Computed values

Within r²SCAN, the (311) surface of TiN [Fm-3m] (15.3 Å slab, relaxed in the 1×1 cell, cut between atomic planes 0.64 Å apart, with N outermost on one side and Ti on the other, on the side cut with Ti outermost, for the N atom 0.40 Å below the outermost atom) (remark: r2SCAN probably overstates the clean faces' magnetism) is found to have an outward displacement from the ideal bulk position of 0.06 Å, a displacement parallel to the surface from the ideal bulk site of 0.01 Å, a QTAIM atomic charge of -1.80 e, a shortest nitrogen-titanium distance of 1.996 Å and a site-resolved magnetic moment of 0.02 μB.

Within r²SCAN, the zinc sulfide (111) surface [F4̄3m] (S termination, Zn site 0.73 Å deeper than the outermost atom, 18.7 Å slab with Zn-terminated back face, cleaved at a 2.34 Å interplanar gap, geometry optimized with 1×1 periodicity) (remark: may depend on the slab's thickness) is found to have an outward displacement from the ideal bulk position of 0.10 Å, a displacement parallel to the surface from the ideal bulk site of 0.00 Å, a QTAIM atomic charge of 0.93 e and a shortest zinc-sulfur distance of 2.32 Å.

The densely packed, square-faceted A step on the (111) facet of nickel disilicide (C1 (fluorite) structure, non-reconstructed stepped (335) surface, whole Si-Ni-Si sandwich outermost, one-layer steps between 12.1 Å terraces, energetically second most favourable edge in PBEsol halfway between the chemical potential limits, edge coordination down to 5 at Si, surplus of 1 Si per step period over crystal and terraces, for the Si of coordination number 7 within a radius of 2.80 Å) was studied in PBEsol, where its outward displacement from the bulk position normal to the vicinal surface equals 0.00 Å and its average change from bulk in the lengths of bonds to neighboring atoms equals -1.2 %.

Within PBEsol, the [11̄1]-oriented step edge on the (110) face of molybdenum disilicide (C11b structure, unreconstructed, one layer high, from the vicinal (3 2 -1) surface with terraces 9.8 Å wide, second lowest-energy edge termination in PBEsol at midway chemical potentials, whose least coordinated atom is Si with 5 neighbours, with 1 more Si atom per period than the crystal and its terraces would have, for the Si atom with 9 neighbours within 3.13 Å) is found to have an outward displacement from the bulk position normal to the vicinal surface of 0.19 Å and an average change from bulk in the lengths of bonds to neighboring atoms of 1.6 %.

the cobalt (111) surface [Fm3̄m] (16.0 Å thick slab, relaxed (1×1) surface, cleaved between atomic layers 2.00 Å apart, Co atom 1.94 Å below the topmost atom) was studied in PBEsol, where its outward displacement from the ideal bulk position equals 0.01 Å, its displacement parallel to the surface from the ideal bulk site equals 0.00 Å, its QTAIM atomic charge equals 0.02 e, its nearest-neighbour Co-Co distance equals 2.401 Å and its site-resolved magnetic moment equals 1.69 μB.

Within PBEsol, the A step (close-packed, with a square microfacet) on the (111) surface of CoSi2 (fluorite structure, unreconstructed, terrace ending in a whole Si-Co-Si layer, one layer high, from the vicinal (113) surface with terraces 5.4 Å wide, third lowest-energy edge termination in PBEsol at midway chemical potentials, whose least coordinated atom is Co with 4 neighbours, with 1 fewer Si atom per period than the crystal and its terraces would have, for the Co atom with 7 neighbours within 2.76 Å) is found to have an outward displacement from the bulk position normal to the vicinal surface of 0.05 Å, an average change from bulk in the lengths of bonds to neighboring atoms of -0.3 % and an occupied d-band center relative to the Fermi level of -2.23 eV.

Within r²SCAN, the strontium titanate (100) surface [Pm3̄m] (cubic perovskite structure, 15.6 Å slab, relaxed in the 1×1 cell, cut between atomic planes 1.95 Å apart, with Sr and O outermost on one side and Ti and O on the other, on the side cut with Ti and O outermost, for the outermost O atom) (remark: in r2SCAN the structure is unstable, or nearly so, even before it's strained; may depend on the slab's thickness) is found to have an outward displacement from the ideal bulk position of -0.01 Å, a displacement parallel to the surface from the ideal bulk site of 0.07 Å, a QTAIM atomic charge of -1.25 e and a shortest oxygen-titanium distance of 1.85 Å.

Within PBEsol, the B step (close-packed, with a triangular microfacet) on the (111) surface of Rh [Fm-3m] (unreconstructed, one layer high, from the vicinal (331) surface with terraces 5.4 Å wide, for the Rh atom with 9 neighbours within 3.20 Å) is found to have an outward displacement from the bulk position normal to the vicinal surface of -0.05 Å, an average change from bulk in the lengths of bonds to neighboring atoms of -1.3 % and an occupied d-band center relative to the Fermi level of -2.69 eV.

Within PBEsol, the [11̄0]-oriented step edge on the (110) face of ruthenium aluminide [Pm3̄m] (unreconstructed single-layer step, vicinal (2 2 1̄) surface, terrace width 6.0 Å, second most stable edge termination in PBEsol at mid-range chemical potentials, lowest-coordinated atom Ru (CN 7), deficit of 0.5 Al atoms per period relative to bulk and terraces, for the Ru atom with CN 7 (cutoff 3.09 Å)) is found to have an outward displacement from the bulk position normal to the vicinal surface of -0.33 Å, an average change from bulk in the lengths of bonds to neighboring atoms of -5.6 % and an occupied d-band center relative to the Fermi level of -1.97 eV.

The (10-11) surface of Be [P63/mmc] (15.5 Å slab, relaxed in the 1×1 cell, cut between atomic planes 1.43 Å apart, for the Be atom 1.63 Å below the outermost atom) was studied in r²SCAN, where its outward displacement from the ideal bulk position equals 0.06 Å, its displacement parallel to the surface from the ideal bulk site equals 0.02 Å and its nearest-neighbour Be-Be distance equals 2.205 Å.

Within r²SCAN, the nickel monoaluminide (111) surface [Pm3̄m] (Ni termination, Al site 2.26 Å deeper than the outermost atom, 16.5 Å slab with Al-terminated back face, cleaved at a 0.83 Å interplanar gap, geometry optimized with 1×1 periodicity) is found to have an outward displacement from the ideal bulk position of -0.04 Å, a displacement parallel to the surface from the ideal bulk site of 0.00 Å, a QTAIM atomic charge of 1.90 e and a shortest aluminum-nickel distance of 2.262 Å.

A kink in the A-type step on the (111) surface of platinum [Fm3̄m] (unreconstructed vicinal (15 13 23) surface, kink spacing 12.5 Å, terrace width 9.1 Å, averaged over Pt atoms with coordination number 9 (cutoff 3.32 Å)) was studied in PBEsol, where its outward displacement from the bulk position normal to the vicinal surface equals -0.01 Å, its average change from bulk in the lengths of bonds to neighboring atoms equals -0.7 % and its occupied d-band center relative to the Fermi level equals -2.84 eV.